Calculations on gaseous GeH3(SiMe3)⁺ (doublet, cation of: (trimethylsilyl)germane) with ωB97X-D3(BJ) yield a Ge-H distance (center to ligand) of 1.525 Å, a Ge-Si distance of 2.667 Å, a H-Ge-H angle of 117 degrees and a H-Ge-Si angle of 100 degrees.

Calculations on an In atom (bonded to 5 O; to 6 O without the defect; 2.48 Å from the defect) at an O vacancy (charge +2; the missing O was bonded to 2 In, 1 Ga and 1 Zn; nearest metals In at 2.4 Å, In at 2.5 Å, Zn at 2.6 Å, Ga at 2.8 Å and Zn at 2.9 Å) in a-In–Ga–Zn–O with cation ratio In:Ga:Zn = 2:1:3 with r2SCAN meta-GGA (remark: not checked against measurements; a learned potential made the glass; without the cell's charged background, about 0.2 eV higher per unit of positive charge; with the core hole its sign may differ) yield an initial-state In 1s binding-energy shift (relative to its element's mean in the defect-free film) of 0.23 eV and an initial-state In 1s binding-energy shift (relative to the same atom without the defect) of 0.23 eV.

Calculations on the reaction Cu(dmap)2* → Cu(dmap)* + dmap* on Al-terminated θ-CuAl2(001) (dmap: 1-dimethylamino-2-propoxide) with r2SCAN+rVV10//rev-vdW-DF2 (remark: the same calculation in rev-vdW-DF2 missed its lab check; the saddle has no imaginary mode on a rigid slab; the top lies below the separated reactants or products) yield an activation barrier from the adsorbed reactant of -0.03 eV and an energy of the transition state relative to the gas-phase reactant of -4.64 eV.

With scalar-relativistic PBE0, we obtain for the isolated neutral Lu–Bi diatomic system (lowest electronic state found, head-on collision, by centre-of-mass energy) (remark: not checked against measurements) a distance of closest approach (at 300 eV) of 1.028 Å, a distance of closest approach (at 1000 eV) of 0.780 Å and a distance of closest approach (at 3000 eV) of 0.589 Å.